Computed values

We ran r²SCAN on Hf2Zn2In in P4/mbm and found that its unscreened plasma energy of free electrons is 3.28 eV, its least unscreened plasma energy over polarisations is 2.99 eV, its lowest plasmon is 14.83 eV, its sunlight absorbed by an opaque piece is 47 %, its daylight through a 10 nm film is 23 % and its width of hyperbolic range is 0.00 eV.

We ran r²SCAN on MgIn5Ga2 in I4/mmm and found that its permittivity at 633 nm (ε1) is -40 and its permittivity at 633 nm (ε2) is 19.

When TlV2(P2O7)2 in P-1 is calculated with r2SCAN+U, the Curie temperature is 17 K, the mean field temperature is 24 K, the Curie Weiss temperature is 20 K, the magnon bandwidth is 16 meV, the spin wave stiffness is 34 meV Å² and the exchange stiffness is 0.15 pJ/m.

When La2In8Sn in P4/mmm is calculated with r²SCAN, the resistivity times mean free path along worst axis is 18.7 ×10⁻¹⁶ Ω m².